r2SCAN+SOC predicts that neutral Va<sub>Cu</sub> (8-fold site) in AgCu<sub>2</sub>Al (space group #99) (32-atom cell, chemical potentials of the pure elements) has a formation energy of 0.80 eV. GGA-PBEsol predicts that a neutral As vacancy (site 1 of 5) in InGa2B2As5 (space group Cm) (30-atom cell, from the pure elements) (remark: doubtful: it relaxed to a cell whose proportions differ from the given one's by over 8%) has a formation energy of 0.32 eV.